DFT results

Compound; Case; Method; Remark; Shortest edge of the pseudocubic cell [Å]; Middle edge of the pseudocubic cell [Å]; Longest edge of the pseudocubic cell [Å]
ZrO₂ in the tetragonal P42/nmc phase with 6.25% calcium and 6.25% tungsten substitution on the cation sublattice; unstressed, disorder represented by a single Zr₂₈Ca₂W₂O₆₄ quasirandom cell; r²SCAN+rVV10; not checked against measurements; 5.094; 5.105; 5.230
orthorhombic antipolar HfO₂ (space group No. 61, Pbca) containing barium on 3.12% of its cation sites and charge-balancing oxygen vacancies on 1.56% of its O sites; polar-phase (111) in-plane lattice, ε∥ = +1%, this phase in its lowest-energy epitaxial orientation, single quasirandom Hf₃₁BaO₆₃ supercell; r²SCAN; not checked against measurements; 5.050; 5.112; 5.282
orthorhombic antipolar ZrO₂ (space group No. 61, Pbca) containing aluminum on 6.25% of its cation sites and charge-balancing oxygen vacancies on 1.56% of its O sites; polar-phase (111) in-plane lattice, ε∥ = -3%, this phase in its lowest-energy epitaxial orientation, single quasirandom Zr₃₀Al₂O₆₃ supercell; r²SCAN+rVV10; not checked against measurements; 4.991; 5.038; 5.174
Ce-doped t-HfO₂ (P42/nmc, 12.5% Ce on cation sites); polar-phase (001) in-plane lattice, ε∥ = 0%, this phase in its lowest-energy epitaxial orientation, single quasirandom Hf₂₈Ce₄O₆₄ supercell; r²SCAN; "not checked against measurements; the tetragonal cell is distorted, and is tetragonal only on average"; 5.085; 5.129; 5.289
monoclinic ZrO₂ (P21/c) alloyed with Ce at 6.25% of the metal sites; polar-phase (111) in-plane lattice, ε∥ = +1%, this phase in its lowest-energy epitaxial orientation, single quasirandom Zr₃₀Ce₂O₆₄ supercell; r²SCAN+rVV10; not checked against measurements; 4.984; 5.122; 5.340
antipolar Pbca phase of Hf₀.₇₅Zr₀.₂₅O₂ with uncompensated oxygen vacancies at 3.12% of the oxygen sites; unstressed, disorder represented by a single Hf₂₄Zr₈O₆₂ quasirandom cell; GGA-PBEsol; not checked against measurements; 4.999; 5.033; 5.224
P42/nmc ZrO₂ containing 12.5 cation% Gd, 6.25 cation% Ce and compensating vacancies on 3.12% of O sites; unstressed, disorder represented by a single Zr₂₆Gd₄Ce₂O₆₂ quasirandom cell; GGA-PBEsol; not checked against measurements; 5.137; 5.154; 5.174
antipolar orthorhombic Pbca Hf₀.₅Zr₀.₅O₂; polar-phase (111) in-plane lattice, ε∥ = 0%, this phase in its lowest-energy epitaxial orientation, single quasirandom Hf₁₆Zr₁₆O₆₄ supercell; r²SCAN; not checked against measurements; 5.035; 5.081; 5.255